{"formula": "formation of neutral [AlF2(OH)(H2O)3] and H⁺ from the [AlF2(H2O)4]⁺ cation in water", "xc": "ωB97M-V/SMD//B3LYP-D4 with 12 explicit outer waters", "remark": "this method missed its lab check; the method's mean absolute error on like measurements is 1.6 log units", "pKa at 25 °C": 6.1, "standard Gibbs energy of reaction at 25 °C [kJ/mol]": 34.9}
{"formula": "acid dissociation [Pb(OH)2(H2O)2] ⇌ [Pb(OH)3]⁻ + H2O + H⁺ in aqueous solution", "xc": "LC-ωPBE-D3(BJ)/SMD//B3LYP-D4 with no outer waters and a literature proton hydration energy", "remark": "the same calculation in ωB97M-V/SMD missed its lab check; the method's mean absolute error on like measurements is 4.1 log units", "pKa at 25 °C": 13.5}
{"formula": "equilibrium [SbCl2(OH)2]⁻(aq) + H2O ⇌ [SbCl2(OH)3]²⁻(aq) + H⁺(aq)", "xc": "ωB97M-V/C-PCM//B3LYP-D4 with no outer waters and a literature proton hydration energy", "remark": "the same calculation in ωB97M-V/SMD missed its lab check", "pKa at 25 °C": 7.2}
{"formula": "aqueous-phase deprotonation [In(H2O)6]³⁺ → [In(OH)(H2O)5]²⁺ + H⁺", "xc": "r2SCAN-D4/SMD//B3LYP-D4 with 12 explicit outer waters", "remark": "the same calculation in ωB97M-V/SMD missed its lab check; the method's mean absolute error on like measurements is 2.6 log units", "pKa at 25 °C": 1.2}